* Pt2Ti2Mg (P4/mbm), neutral magnesium antisite on the titanium site (Mg_Ti), supercell of 30 atoms: r2SCAN meta-GGA DOS near EF (about ±0.4 eV) 0.651 states/eV per atom
* SnMo2S6 (P3m1): HISS theoretical maximum gap around the Fermi energy 0.651 eV, theoretical gap between the highest occupied and lowest unoccupied levels 0.651 eV
* Co3Pt (I4/mmm), (100) surface, 7.2 Å film: DFT (PBEsol) work function 4.92 eV
* Mg3Sn2ZnO6 (Pm), Pb substituting for Sn (site 1 of 2), 1 in 4: optB88-vdW (remark: doubtful: it includes the strain energy of another functional's geometry) energy of substitution 0.08 eV